Computed values

the reaction Ru(cymene)(tmm)* → Ru(tmm)* + cymene* on Ru(0001) precovered with 3.8 NH per nm² (1.59 nm² cell, cymene: p-cymene, tmm: trimethylenemethane) was studied in RPBE//rev-vdW-DF2 (remark: the path may rise further; any barrier to entering the layer is left out; only an estimate, as no saddle converged), where its transition-state energy referenced to the vapor-phase reactant equals 2.89 eV.

Within r2SCAN+rVV10//rev-vdW-DF2, the decomposition of surface-bound MoOF$_4$ to surface-bound MoOF$_3$ and F on Mo(110) with 7.1 coadsorbed CH$_3$ per nm² (lateral cell area: 1.12 nm²) (remark: the same calculation in rev-vdW-DF2 missed its lab check on clean surfaces' barriers; the barrier may be too high, as the path starts above the reactants' lowest state; the layer rearranges into a higher form than its reference, and a lower one may exist; any barrier to entering the layer is left out) is found to have a transition-state energy referenced to the vapor-phase reactant of -2.08 eV.

Within r2SCAN+rVV10//rev-vdW-DF2, the reaction Si3H8* → SiH3SiHSiH3* + H* on Ni/Si-terminated NiSi(111) precovered with 8.6 CO per nm² (1.16 nm² cell) (remark: the same calculation in rev-vdW-DF2 missed its lab check on clean surfaces' barriers; the barrier may be too high, as the path starts above the reactants' lowest state; the surface itself rearranges; the layer rearranges into a higher form than its reference, and a lower one may exist) is found to have a transition-state energy referenced to the vapor-phase reactant of 1.32 eV.

the reaction Rh(C2H4)2(acac)* → Rh(CH3C(O)CHC(CH2)O)(C2H4)2* + H* on Rh(111) precovered with 11.4 Al per nm² (1.57 nm² cell, acac: acetylacetonate) was studied in optB88-vdW//rev-vdW-DF2 (remark: the same calculation in rev-vdW-DF2 missed its lab check on clean surfaces' barriers; the layer has a lower arrangement that the search missed; the barrier may be far too high, as the path may not begin at the reactant's lowest pose; the surface itself rearranges; the search may have missed a lower arrangement of the layer), where its transition-state energy referenced to the vapor-phase reactant equals -2.80 eV.

the decomposition of (CH3)2NNH2* to CH3N(CH2)NH2* + H* over Ir(111) in the presence of coadsorbed cyclopentadienyl (Cp) at 1.9 nm⁻² (A = 1.61 nm²) was studied in r2SCAN+rVV10//rev-vdW-DF2 (remark: the same calculation in rev-vdW-DF2 missed its lab check on clean surfaces' barriers; the layer has a lower arrangement that the search missed; any barrier to entering the layer is left out), where its transition-state energy referenced to the vapor-phase reactant equals -0.86 eV.

Within rev-vdW-DF2, the Mo(C$_6$H$_6$)$_2$* → Mo(C$_6$H$_6$)* + C$_6$H$_6$* step on Si-terminated tetragonal-phase MoSi$_2$(112) at an Cl pre-coverage of 6.1 nm⁻² (lateral cell area: 1.65 nm²) (remark: this method missed its lab check on clean surfaces' barriers; the barrier may be too high, as the path starts above the reactants' lowest state; the surface itself rearranges; the layer rearranges into a higher form than its reference, and a lower one may exist; the search may have missed a lower arrangement of the layer; may include a further rebuilding of the surface; only an estimate, as no saddle converged) is found to have a transition-state energy referenced to the vapor-phase reactant of 1.26 eV.

the reaction Cu(hfac)2* → Cu(CF3C(O)CC(CF3)O)(hfac)* + H* on Al/Cu-terminated θ-CuAl2(101) (hfac: hexafluoroacetylacetonate) was studied in optB88-vdW//rev-vdW-DF2 (remark: the same calculation in rev-vdW-DF2 missed its lab check; the surface itself rearranges; the barrier may be far too high, as the path may not begin at the reactant's lowest pose; it probably has a faster way to split), where its transition-state energy referenced to the vapor-phase reactant equals -2.66 eV.

Within RPBE//rev-vdW-DF2, the reaction Ti(N(CH3)2)3(Cp)* → Ti(CH3NCH2)(N(CH3)2)2(Cp)* + H* on Si/Ti-terminated C54-TiSi2(131) (axes a < b < c) (remark: the barrier may be too low, as DFT didn't follow the whole path) is found to have a transition-state energy referenced to the vapor-phase reactant of 1.52 eV.